DFT results

We ran r²SCAN with HSE06's shift on amorphous germanium-antimony-selenium (28 at.% Ge, 17 at.% Sb and 55 at.% Se) (remark: a learned potential made the glass; this method failed a lab check: Tauc gap, between like materials) and found that its calculated Tauc gap energy ET is 1.10 eV.
When amorphous gallium-germanium-arsenic-selenium (26 at.% Ga, 38 at.% Ge, 5 at.% As and 31 at.% Se) is calculated with r²SCAN with HSE06's shift (remark: a learned potential made the glass; this method failed a lab check: Tauc gap, between like materials), the calculated Tauc gap energy ET is 0.823 eV.
When Zr0.63Al0.37O1.815 glass is calculated with r²SCAN with HSE06's shift (remark: a learned potential made the glass), the calculated Tauc gap energy ET is 5.35 eV and the n at 633 nm is 2.020.
When amorphous Mg50Si50 oxynitride with 40% N is calculated with r²SCAN with HSE06's shift (remark: a learned potential made the glass), the calculated Tauc gap energy ET is 4.49 eV and the n at 633 nm is 1.777.